Calculated properties

We ran r²SCAN on Co segregated at the Σ7 (321)[-111] symmetric tilt grain boundary in fcc Cu (area per solute atom of 0.96 nm²) (remark: not checked against measurements) and found that its solute segregation energy at the fracture surface, lowest-energy site of both surfaces, relative to a substitutional site in bulk Cu (negative means attraction to the surface) is -0.02 eV.
We ran r²SCAN on Co segregated to the coincidence interface between Cu(001) and TiN(001) (interfacial solute density of one atom per 0.83 nm², 13:9 surface cells in coincidence at 33.7°, TiN side strained by 1.5% and 1.5%) (remark: not checked against measurements; an idealized interface, with no sites tried inside the TiN) and found that its surface segregation energy, substitutional solute in bulk Cu to the Cu fracture surface, negative if bound is 0.07 eV.